Computed values

bare W(110), surface W atom (bonded to 10 W, and to C of the adsorbate; level with the adsorbate-free surface's top heavy atom) beside the adsorbed product of the step Et* → CH2=CH2* + H* (earlier: Et is adsorbed alone), coverage 0.88 per nm² by r2SCAN+rVV10 (remark: the product may have lower forms) -> minimum bond distance r<sub>min</sub>(W–W) 2.69 Å, largest bond length d(W–W) 3.18 Å, r(W_surf–C_ads) 2.46 Å